First-principles data

SrY2F8 (space group C2)
functional: DFT-PBEsol
wavenumber of the lowest-lying optical phonon at the Brillouin zone centre (negative if imaginary): 80.29 cm-1

SnMoO4 (space group I4_1md)
functional: DFT-PBEsol
remark: not the ground state
wavenumber of the lowest-lying optical phonon at the Brillouin zone centre (negative if imaginary): 117.7 cm-1